crystal & space group & system & functional & remark & result \\
\hline
amorphous In-Ga-Zn oxide (In:Ga:Zn = 1:2:1) & - & O atom (bonded to 1 Ga and 2 Zn; 2.68 Å from the defect) at an O vacancy holding one H (charge -1; as H on metal; the missing O was bonded to 1 In and 2 Ga; nearest metals Ga at 1.9 Å, Ga at 1.9 Å, Zn at 3.0 Å, Ga at 3.1 Å and Ga at 3.2 Å) & HSE06 on r2SCAN geometries & such values missed their lab check; a learned potential made the glass; it may ionize in a larger cell; metals trap two of the electrons, and in HSE06 such forms are almost never as stable as charge +1; includes a lasting rearrangement of the glass & C_Q (e²qQ/h) of ¹⁷O 4.87 MHz \\
adsorbate-free Ir(111) & - & surface Ir atom (bonded to 9 Ir, and to 2 C of the adsorbate; 0.1 Å above the adsorbate-free surface's top heavy atom) beside intact adsorbed RuCp2, adsorption density 0.98 nm⁻² & r2SCAN+rVV10 & partly dissociated, with a bond stretched by over 18%; at best metastable, as a reacted form is lower & min. Ir-Ir bond distance 2.70 Å; upper end of the Ir–Ir bond-length range 2.82 Å; shortest Ir–C bond length to the adsorbate 2.15 Å; max. Ir-C bond length (substrate-adsorbate) 2.23 Å \\
TiTaN$_{2}$ & I4$_{1}$/amd & diffusion of interstitial H & RPBE on rescaled r2SCAN geometries & not checked against measurements; the real crystal is probably full of vacancies, unlike this ideal one; by separate channels that join only at a higher energy & classical (001) in-plane migration barrier (no ZPE) 0.71 eV; E$_{m}$ in the (001) plane (incl. r2SCAN ZPE) 0.59 eV \\
CH$_{3}$OH* dissociation to CH$_{2}$OH* + H* on (CH$_{3}$)$_{3}$CN/Mo(110) with 2.9 (CH$_{3}$)$_{3}$CN species/nm² & - & lateral cell area: 1.75 nm² & optB88-vdW//rev-vdW-DF2 & the same calculation in rev-vdW-DF2 missed its lab check on clean surfaces' barriers & energy barrier for the surface reaction from the adsorbed initial state 0.91 eV; transition-state energy relative to the separately adsorbed products 1.50 eV; energy of the activated complex relative to the reactant in the gas phase 0.36 eV \\
bare Co(0001) substrate & - & ordered monolayer of the phosphonic acid C7H9O3P (R-PO(OH)2 → RPO3H* + ½ H2, R = benzyl), 3.17 × 10¹⁴ molecules/cm², 1 per cell & rev-vdW-DF2 & not checked against measurements & average reaction energy per adsorbate (uncoated surface and gas as reference, negative = favourable) -2.10 eV; energy change per unit area on reaction of the gas with the uncoated surface (negative if energy is released) -6.7 eV/nm²; bare-substrate work function 5.23 eV \\
one HF molecule on free-standing monolayer h-BN with a 13-atom hole (the three rings about one B) whose 9 rim atoms each carry one H & - & - & HSE06-D3(BJ) on r2SCAN+rVV10 geometries & r2SCAN+rVV10 missed its lab check on the few such cases measured; partly strain, at r2SCAN+rVV10's lattice constant; only a gas that has settled in a well meets a barrier & potential energy at the permeation saddle point relative to infinite gas–sheet separation -0.106 eV \\
hydroxylated bixbyite Y2O3(111), with 3.1 bridging OH per nm² & - & reaction O-Y(MeCp)2* + H2O → O-Y(MeCp)(OH)* + MeCpH (co-reactant's ligand exchange; following O-H* + Y(MeCp)3 → O-Y(MeCp)2* + MeCpH; the grafted Y is bonded to one O and one OH of the surface), 1.94 nm² cell & transition-state theory on ωB97M-V//r2SCAN+rVV10 & r2SCAN+rVV10 missed its lab check on barriers; the barrier may be largely the molecule's release from another site; the products lie above the transition state & log10 of the rate in s⁻¹ per unoccupied site for gas-phase reactant at 1 Torr crossing the barrier at 200 °C 0.7; log10 of the rate in s⁻¹ per unoccupied site for gas-phase reactant at 1 Torr crossing the barrier at 300 °C 1.0; log10 of the rate in s⁻¹ per unoccupied site for gas-phase reactant at 1 Torr crossing the barrier at 400 °C 1.2; lg(k/s⁻¹), adsorbed state → TS, at 100 °C -1.7; lg(k/s⁻¹), adsorbed state → TS, at 200 °C 1.4; lg(k/s⁻¹), adsorbed state → TS, at 300 °C 3.4 \\
Si0.5Ge0.5(100)-(2×1), with one Cl on each dimer atom & - & surface Ge atom (bonded to 2 Si and Ge, and to I of the adsorbate; 2.1 Å below the adsorbate-free surface's top heavy atom) beside reacted SiH2I2 (split into ClH2ISi (with Cl from the slab, with no bond to the surface) and I (on Ge)), coverage 0.82 per nm² & r2SCAN+rVV10 & one random arrangement of the alloy; other products may be lower & shortest Ge–Si bond length 2.41 Å; max. Ge-Si bond distance 2.46 Å; germanium–germanium bond length 2.44 Å; d(Ge–I_ads) 2.52 Å \\
mono-F-terminated Ge(100)-(2×1) (one F bonded to each dimer atom) & - & etch step (*Ge)2GeF2 + Br(g) → (*Ge)GeBrF2 + *Ge• (Br• breaking the Ge-Ge back bond; once the site has reacted with 1 F2), A = 1.28 nm² per surface cell & rev-vdW-DF2//r2SCAN+rVV10 & not checked against measurements; a structure isn't fully relaxed; its electronic state is in doubt; without the halogen atom's spin-orbit coupling & reaction energy from the separated reactants to the product -1.49 eV \\
bare buckled-dimer Si(100), p(2×2) cell, following iodine adsorption to 10.2 × 10¹⁴ cm⁻² & - & removal of one surface atom as SiI4(g), A = 1.18 nm² per surface cell & RPBE//r2SCAN+rVV10 & not checked against measurements; a rebuilt layer, which a real surface needn't reach; an upper bound & minimum removal energy over the sites sampled, any ligands coming from the surface -0.66 eV \\
dissociation of adsorbed RuCl2(CO)3 into adsorbed RuCl(CO)3 and Cl on Cl-precovered Ru(0001) (3.9 Cl atoms per nm²) & - & 1.02 nm² cell & r2SCAN+rVV10//rev-vdW-DF2 & the same calculation in rev-vdW-DF2 missed its lab check on clean surfaces' barriers & change in transition-state energy from the clean surface, with both energies relative to the gas 1.09 eV \\
Ta(CH$_{3}$)$_{2}$ on Al-terminated Al$_{3}$Ta(110) with 17.9 Ta atoms per nm² preadsorbed & - & lateral cell area: 1.4 nm² & rev-vdW-DF2 & the surface itself rearranges; the layer rearranges into a lower form than its reference; an adsorbed state may be short-lived & net atoms-in-molecules (AIM) charge of the adsorbate -0.49 e; work-function difference between the surface with and without the adsorbate -0.18 eV; highest adsorbate normal-mode frequency (harmonic approximation) 2969 cm-1 \\